DFT results

Formula & Symmetry & System & Functional & Result & experiment \\
\hline
NpSi2 & I41/amd & - & r2SCAN & largest atom-resolved magnetic moment 3.60 Bohr magnetons; magnetization 0.00 T; unsigned degree of spin polarisation at E$_F$ 0.0 %; min(E$_{non}$-FM) − E$_{FM}$ -93 meV per magnetic atom & - \\
KTl$_2$Ag$_3$S$_3$ & P6$_3$/mmc, no. 194 & - & r²SCAN+rVV10 & net magnetization 0.00 μB per atom & - \\
Cs2PbMo2O8 & P-3m1 & - & r2SCAN & crystal density 4.93 g/cc; cohesive energy E$_c$ 5.02 eV per atom & - \\
Cs$_2$LuBr$_5$ & Pnma, no. 62 & - & HSEsol & net magnetization 0.00 μB per atom & - \\
Li$_4$MnO$_3$ & Cm, no. 8 & - & r2SCAN & volume 9.4 Å3/atom & - \\
KNiAuF$_6$ & I-4m2, no. 119 & - & HSE06 & computed minimum direct energy gap 2.69 eV; crystal density 4.51 g/cc & - \\
Fe$_2$CoRh & Fm-3m, no. 225 & - & r2SCAN & largest atom-resolved magnetic moment 3.28 Bohr magnetons; magnetization 2.15 T; unsigned degree of spin polarisation at E$_F$ 58 %; min(E$_{non}$-FM) − E$_{FM}$ 189 meV per magnetic atom & - \\
RbGdMnF$_6$ & P-3, no. 147 & - & PBE & crystal density 5.03 g/cc; formation energy with respect to competing phases 50 meV/atom; cohesive energy E$_c$ 4.88 eV per atom & - \\
Mn2Ni3Ge3 & P63/mcm & - & r2SCAN & net magnetization 0.98 μB per atom & - \\
α-titanium trichloride & R-3, no. 148 & - & r²SCAN+rVV10 & heat of formation -1.98 eV per atom & formation enthalpy -172.5 kcal/mol (BiI3 type, 298 K) \\
Mn$_7$O$_8$ & Fm-3m, no. 225 & - & r²SCAN+U & formation energy with respect to competing phases 37 meV/atom & - \\
C$_5$H$_2$NCl$_5$ & Cm, no. 8 & spin polarization neglected & r²SCAN+D4 & heat of formation -0.08 eV per atom & - \\
chromium(III) fluoride & Pnma, no. 62 & - & r²SCAN+U & volume 11.9 Å3/atom & - \\
LiScSn & F-43m, no. 216 & - & PBE & volume 21.1 Å3/atom & - \\
full-Heusler Sr$_2$AuBi & - & - & r2SCAN & crystal density 7.63 g/cc; cohesive energy E$_c$ 3.30 eV per atom & - \\
LiSr$_2$Mg$_2$N$_3$ & P3m1, no. 156 & - & r2SCAN & crystal density 3.95 g/cc; formation energy with respect to competing phases 60 meV/atom; cohesive energy E$_c$ 3.59 eV per atom & - \\
FeNi$_4$ & P6$_3$/mmc, no. 194 & - & r2SCAN & heat of formation -0.01 eV per atom & - \\
ZrAuAl & F-43m & - & r2SCAN & heat of formation -0.66 eV per atom & - \\
BeGeF4 & P21 & - & r²SCAN+rVV10 & crystal density 3.35 g/cc; formation energy with respect to competing phases 25 meV/atom; cohesive energy E$_c$ 4.76 eV per atom & - \\
KCrO$_2$(AsO$_4$) & P-1, no. 2 & spin polarization neglected & r²SCAN+U & volume 17.4 Å3/atom & - \\
FeHfF$_6$ & Immm, no. 71 & - & r²SCAN+U & degree of spin polarisation of a current flowing in the best direction 0.0 %; maximum altermagnetic splitting ΔE$_{max}$ 0.00 eV; mean altermagnetic spin-splitting energy ⟨ΔE⟩ 0.000 eV & - \\
Ta5RhB4 & P4/mnc & - & PBE & crystal density 14.17 g/cc; formation energy with respect to competing phases 107 meV/atom; cohesive energy E$_c$ 7.79 eV per atom; D(E$_F$) 0.61 per eV per atom & - \\
Fe$_4$I$_2$Cl$_{13}$ & P-1, no. 2 & - & r²SCAN+rVV10 & volume 25.4 Å3/atom & - \\
LaAgAu & P-62m, no. 189 & - & r2SCAN & volume 24.2 Å3/atom & - \\